Calculated properties

Calculations on V3CN (space group Cmcm, no. 63) with r2SCAN yield a density ρ of 6.28 g cm⁻³, an E_hull (compound itself excluded from the hull) of 43 meV/atom, an energy of cohesion of 6.16 eV atom⁻¹ and a DOS at EF of 0.63 per eV per atom.
Calculations on La2Sb2AsTe (space group P4/nmm, no. 129) with r2SCAN+rVV10 yield an average volume per atom of 29.4 Å3/atom.
With r2SCAN+D4, we obtain for (POBr3)(P4O9) (space group R3m, no. 160) an enthalpy of formation of -1.69 eV atom⁻¹.
Calculations on Ba2Sb2As (space group Fmmm, no. 69) with PBE yield an average volume per atom of 34.8 Å3/atom.
Calculations on KMnSbF6 (space group C2/m, no. 12) with r2SCAN+rVV10 (remark: the magnetic order is undecided) yield a maximum magnetic moment on an individual atom of 4.20 μB, a saturation magnetic polarisation Js of 0.36 T and an energy change from FM to the most stable non-FM ordering of 0.0 meV per magnetic atom.
Calculations on MnPTe3 (space group R-3, no. 148) with r2SCAN+rVV10 yield a magnetic moment of 0.00 μ_B/atom.
Calculations on Ir4ZnB3 (space group Pmmm, no. 47) with PBE yield a density ρ of 15.37 g cm⁻³, an E_hull (compound itself excluded from the hull) of -19 meV/atom, an energy of cohesion of 6.41 eV atom⁻¹ and a DOS at EF of 0.30 per eV per atom.
With G0W0 with the Wannier-Mott model (from r2SCAN), we obtain for YH2Cl (space group R-3m, no. 166) (remark: with the Wannier-Mott model standing in for that equation, estimated for the indirect exciton, with the direct one at 3.46 eV) a calculated optical bandgap at the G0W0/BSE level of 3.28 eV.